PBEsol gives monoclinic germanium (space group No. 12) a density of 6.544 g/cm³, a mean distance to the nearest neighbour of 2.876 Å, a lattice constant a of 4.331 Å, a lattice constant b of 3.786 Å, a lattice constant c of 3.111 Å and a β of the conventional cell of 133.7 °. In the lab, Ge (cubic, Fd-3m) shows a density of 5.323 g/cm³ (298 K). PBE gives hexagonal IrZn intermetallic (space group No. 194) a density of 12.25 g/cm³, a mean distance to the nearest neighbour of 2.554 Å, a lattice constant a of 4.042 Å, a lattice constant c of 4.936 Å and a mean distance from the Zn site to its 6 nearest neighbours of 2.640 Å. PBE predicts that rhombohedral hafnium tantalum oxide HfTaO₄ (space group No. 166) has a density of 10.97 g/cm³, a mean distance to the nearest neighbour of 2.178 Å, a lattice constant a of 3.548 Å, a lattice constant c of 17.64 Å and a mean distance from the Ta site to its 8 nearest neighbours of 2.175 Å. PBE predicts that monoclinic hafnium tungsten oxide HfWO₅ (space group No. 6) has a density of 7.475 g/cm³, a mean distance to the nearest neighbour of 1.902 Å, a lattice constant a of 3.920 Å, a lattice constant b of 3.820 Å, a lattice constant c of 6.644 Å and a β of the conventional cell of 99.06 °.